{"formula": "Sn2PbS2I2", "sg": "C2/m", "xc": "SCAN+rVV10", "heat of formation [eV per atom]": -0.61}
{"formula": "MnHgSeTe", "sg": "P3m1", "xc": "HSE06", "remark": "not the ground state", "volume [Å3/atom]": 30.9}
{"formula": "InAl3N3Sb", "sg": "Pm", "case": "at the lattice parameters of InAl3N3As", "xc": "r2SCAN", "remark": "without LO-TO splitting", "highest-frequency Γ mode without LO–TO splitting [cm-1]": 784}
{"formula": "sinoite (disilicon dinitride oxide)", "case": "biaxially strained by +0.8% in the (100) plane", "xc": "r2SCAN", "longest Si bond length in the first coordination shell [Å]": 1.734, "strain along the (100) plane normal [%]": -0.339}
{"formula": "ordered Al0.5In0.5N", "sg": "P-4m2", "xc": "r²SCAN+D4", "average ε∞": 5.628, "long-wavelength refractive index n∞ averaged over polarisation directions": 2.372}
{"formula": "Ga3Al2PAs4", "sg": "R3m", "xc": "GFN1-xTB (tight binding)", "lowest optical-branch frequency at the BZ center (negative for an imaginary mode) [cm-1]": 38.21}
{"formula": "ZrIn2Al", "sg": "I4/mmm", "xc": "HSE06", "heat of formation [eV per atom]": -0.36}
{"formula": "Co2PdPt5", "sg": "I4/mmm", "xc": "PET-OMat-S (machine-learned potential)", "bulk modulus [GPa]": 209}
{"formula": "Zr3B4", "sg": "Immm", "xc": "MACE-MPA-0 (machine-learned potential)", "heat of formation [eV per atom]": -0.82}
{"formula": "MoRu7", "sg": "Fmm2", "xc": "r²SCAN+D3(BJ)", "volume [Å3/atom]": 13.6}
{"formula": "ZrTi2AgN", "sg": "P4/mmm", "case": "uniaxial strain ∥ [110]: +2%", "xc": "HSE06", "calculated electronic band gap [eV]": 0.00}
{"formula": "Sr3Ag2Mg2P4", "sg": "P-3m1", "case": "biaxially strained by +2% in the (10-10) plane, cell otherwise fixed", "xc": "PBEsol", "remark": "without LO-TO splitting", "highest-frequency Γ mode without LO–TO splitting [cm-1]": 320}